Computed values

wurtzite ZnO (P63mc), Te on O's site, charge +1, spin 1/2, about C1 symmetry, nucleus: Zn with 3 O at 1.93 to 1.94 Å and 1 Te at 2.53 Å, 2.53 Å from the atom with the most spin | HSE06 hybrid DFT (remark: the isotropic part lacks core polarization) | isotropic hyperfine coupling constant of ⁶⁷Zn -9.20 MHz | b(⁶⁷Zn) (hyperfine convention A∥ = a + 2b) 3.06 MHz